{"formula": "tetragonal AgAlSiS4", "sg": "I-4, tetragonal", "xc": "N12", "electron effective mass [m₀]": 0.43}
{"formula": "ZrRuNiMg", "sg": "F-43m", "xc": "WC", "near-Fermi-level density of states (DOS, window half-width ≈ 0.2 eV) [states/eV per atom]": 0.368, "avg. Fermi velocity vF [10⁵ m/s]": 3.414}